Calculated properties

When orthorhombic SrBa3PBr5 (Imm2) is calculated with PBEsol (remark: doubtful: the cell and its end members may not have kept one structure), the enthalpy of mixing ΔH_mix from the C2/m end members Sr4PBr5 and Ba4PBr5 is -7.295 meV atom⁻¹. We ran LDA on Ba2Sr2PBr5 (Immm) (remark: doubtful: it includes the strain energy of another functional's geometry) and found that its enthalpy of mixing ΔH_mix from the C2/m end members Sr4PBr5 and Ba4PBr5 is -20.95 meV atom⁻¹.